Formula, Space group, Theory, Result
Ba3GaAlGe2, Imm2, r2SCAN meta-GGA, per-atom electron population of the occupied Al(3p) states 2.5; centroid of the occupied Al 3p PDOS (EF = 0) -2.71 eV; per-atom electron population of the occupied Ge(4s) states 1.5; centroid of the occupied Ge 4s PDOS (EF = 0) -8.06 eV; per-atom electron population of the occupied Ge(4p) states 3.7; centroid of the occupied Ge 4p PDOS (EF = 0) -1.79 eV
HgCdPBr, Pmma, r2SCAN+rVV10, per-atom electron population of the occupied Hg(5d) states 9.9; mean energy of the filled mercury 5d states measured from the valence band edge -6.20 eV; per-atom electron population of the occupied Cd(4d) states 10; mean energy of the filled cadmium 4d states measured from the valence band edge -7.92 eV; per-atom electron population of the occupied P(3p) states 4.4; mean energy of the filled phosphorus 3p states measured from the valence band edge -1.81 eV
C18H11N3O2, P1, r2SCAN+rVV10, per-atom electron population of the occupied N(2p) states 2.9; mean energy of the filled nitrogen 2p states measured from the valence band edge -4.82 eV
Mg6NiBi2, P-62m, r2SCAN meta-GGA, per-atom electron population of the occupied Ni(3d) states 9.2; centroid of the occupied Ni 3d PDOS (EF = 0) -1.63 eV; per-atom electron population of the occupied Bi(6s) states 1.9; centroid of the occupied Bi 6s PDOS (EF = 0) -11.33 eV; per-atom electron population of the occupied Bi(6p) states 4.6; centroid of the occupied Bi 6p PDOS (EF = 0) -2.88 eV
Cs2CdGe, Cmcm, r2SCAN meta-GGA, per-atom electron population of the occupied Cs(5p) states 6.0; mean energy of the filled cesium 5p states measured from the valence band edge -10.39 eV; per-atom electron population of the occupied Cd(4d) states 10; mean energy of the filled cadmium 4d states measured from the valence band edge -8.87 eV; per-atom electron population of the occupied Ge(4s) states 1.8; mean energy of the filled germanium 4s states measured from the valence band edge -7.37 eV
Cu11Ga3, Amm2, r2SCAN meta-GGA, per-atom electron population of the occupied Cu(3d) states 9.7; centroid of the occupied Cu 3d PDOS (EF = 0) -3.34 eV; per-atom electron population of the occupied Ga(4s) states 1.3; centroid of the occupied Ga 4s PDOS (EF = 0) -7.32 eV; per-atom electron population of the occupied Ga(4p) states 2.9; centroid of the occupied Ga 4p PDOS (EF = 0) -4.04 eV
Y3Rh4In, R-3m, r2SCAN meta-GGA, per-atom electron population of the occupied Y(4d) states 2.0; centroid of the occupied Y 4d PDOS (EF = 0) -2.76 eV; per-atom electron population of the occupied Rh(4d) states 8.4; centroid of the occupied Rh 4d PDOS (EF = 0) -2.56 eV; per-atom electron population of the occupied In(5s) states 1.1; centroid of the occupied In 5s PDOS (EF = 0) -6.47 eV
TaVAl, Amm2, r2SCAN meta-GGA, per-atom electron population of the occupied Ta(5d) states 4.0; centroid of the occupied Ta 5d PDOS (EF = 0) -1.79 eV; per-atom electron population of the occupied V(3d) states 4.0; centroid of the occupied V 3d PDOS (EF = 0) -1.45 eV; per-atom electron population of the occupied Al(3p) states 2.4; centroid of the occupied Al 3p PDOS (EF = 0) -3.31 eV
AgInBr5, C2/c, r2SCAN+rVV10, per-atom electron population of the occupied Ag(4d) states 9.6; centroid of the occupied Ag 4d PDOS (EF = 0) -3.41 eV; per-atom electron population of the occupied In(5s) states 0.9; centroid of the occupied In 5s PDOS (EF = 0) -6.30 eV; per-atom electron population of the occupied In(5p) states 1.4; per-atom electron population of the occupied Br(4p) states 5.3
Sc5NpN6, C2/m, r2SCAN meta-GGA, per-atom electron population of the occupied Sc(3d) states 1.4; centroid of the occupied Sc 3d PDOS (EF = 0) -3.56 eV; per-atom electron population of the occupied Np(6d) states 1.9; centroid of the occupied Np 6d PDOS (EF = 0) -4.34 eV; per-atom electron population of the occupied Np(5f) states 3.8; centroid of the occupied Np 5f PDOS (EF = 0) -1.48 eV
C8H14N2O9Sr, C2/c, r2SCAN+rVV10, per-atom electron population of the occupied H(1s) states 0.5; mean energy of the filled hydrogen 1s states measured from the valence band edge -5.55 eV
La6Al2O, Fm-3m, r2SCAN meta-GGA, per-atom electron population of the occupied O(2p) states 4.6; centroid of the occupied O 2p PDOS (EF = 0) -5.60 eV
La4CoRh, C2/m, r2SCAN meta-GGA, per-atom electron population of the occupied La(5d) states 2.2; centroid of the occupied La 5d PDOS (EF = 0) -1.63 eV; per-atom electron population of the occupied La(4f) states 0.2; centroid of the occupied La 4f PDOS (EF = 0) -1.69 eV; per-atom electron population of the occupied Co(3d) states 8.0; centroid of the occupied Co 3d PDOS (EF = 0) -1.59 eV
Sr2Au3Zn4Sn, P-4m2, r2SCAN meta-GGA, per-atom electron population of the occupied Sn(5p) states 3.7; centroid of the occupied Sn 5p PDOS (EF = 0) -2.94 eV
Na6CdF12, R-3, r2SCAN meta-GGA, per-atom electron population of the occupied Cd(4d) states 9.7; centroid of the occupied Cd 4d PDOS (EF = 0) -5.68 eV; per-atom electron population of the occupied F(2p) states 5.6; centroid of the occupied F 2p PDOS (EF = 0) -2.13 eV
La2TiNbN5, Cmc21, r2SCAN meta-GGA, per-atom electron population of the occupied Nb(4d) states 2.9; mean energy of the filled niobium 4d states measured from the valence band edge -3.31 eV; per-atom electron population of the occupied N(2p) states 4.0; mean energy of the filled nitrogen 2p states measured from the valence band edge -2.20 eV
TaP2NCl12, C2/c, r2SCAN+rVV10, per-atom electron population of the occupied Ta(5d) states 2.7; mean energy of the filled tantalum 5d states measured from the valence band edge -2.72 eV; per-atom electron population of the occupied P(3p) states 1.5; mean energy of the filled phosphorus 3p states measured from the valence band edge -6.30 eV; per-atom electron population of the occupied N(2p) states 4.4; mean energy of the filled nitrogen 2p states measured from the valence band edge -3.72 eV
Gd5Sn3O, I4/mcm, r2SCAN meta-GGA, per-atom electron population of the occupied Sn(5p) states 3.1; centroid of the occupied Sn 5p PDOS (EF = 0) -2.00 eV; per-atom electron population of the occupied O(2p) states 4.8; centroid of the occupied O 2p PDOS (EF = 0) -5.56 eV
Ag3NiSb3S8, R-3m, r2SCAN meta-GGA, per-atom electron population of the occupied Sb(5p) states 2.3; per-atom electron population of the occupied S(3p) states 4.7; centroid of the occupied S 3p PDOS (EF = 0) -3.51 eV
CrFe6Ge, Pm-3, r2SCAN meta-GGA, per-atom electron population of the occupied Ge(4p) states 3.3; centroid of the occupied Ge 4p PDOS (EF = 0) -4.61 eV
Rh2CrGe, Fm-3m, r2SCAN meta-GGA, per-atom electron population of the occupied Ge(4p) states 2.8; centroid of the occupied Ge 4p PDOS (EF = 0) -4.77 eV
PtRhTe3, R-3m, r2SCAN+rVV10, per-atom electron population of the occupied Te(5p) states 4.0; centroid of the occupied Te 5p PDOS (EF = 0) -3.37 eV
Ca2ZnBiN, P4/mmm, r2SCAN meta-GGA, per-atom electron population of the occupied N(2p) states 4.8; centroid of the occupied N 2p PDOS (EF = 0) -2.94 eV
C26H34Br4Ru2, P-1, r2SCAN+rVV10, per-atom electron population of the occupied Ru(4d) states 6.7; mean energy of the filled ruthenium 4d states measured from the valence band edge -1.66 eV; per-atom electron population of the occupied C(2p) states 3.1; per-atom electron population of the occupied H(1s) states 0.7; mean energy of the filled hydrogen 1s states measured from the valence band edge -5.54 eV; per-atom electron population of the occupied Br(4p) states 5.4